Computed values

compound & case & theory & remark & lowest-energy charge state throughout the gap of In$_2$O$_3$ (bixbyite) [e] \\
\hline
vacant O site with fluorine introduced, located close to where amorphous Al$_2$O$_3$ meets the (001) face of bixbyite In$_2$O$_3$ & 0.1 Å deep in a-Al$_2$O$_3$, measured from interface 1 & HISS & one site in one model; shallow levels aren't counted & 1 \\